[r2SCAN] zinc oxide (P63mc, #186), Co_Zn at the (0001) I2 stacking fault, net charge 0 e: Bader charge of Co (on the site nearest the fault plane) = 1.27 e, distance from Co to its nearest atom (on the site nearest the fault plane) = 1.975 Å, Bader charge of Co (far from the fault) = 1.28 e, distance from Co to its nearest atom (far from the fault) = 1.974 Å, relaxation volume (far from the fault) = 0.0 Å³
[ωB97M-V/SMD//B3LYP-D4] Si–N bond cleavage by H3PO4 at Si(NH2)2-NH in the Si(NH2)2NH(SiH2NH) ring (silicon nitride cluster model) in aqueous solution, explicit solvation by 3 further H2O, 1 mol dm⁻³ etchant, by an associative mechanism (remark: this method missed its lab check): electronic energy of the product complex relative to the separated reactants = -252.0 kJ/mol